First-principles data

r2SCAN run on BiCu2Ca2As (space group P-6m2) (remark: without LO-TO splitting) finished: highest phonon wavenumber at q = 0 (without LO–TO splitting) = 224 cm-1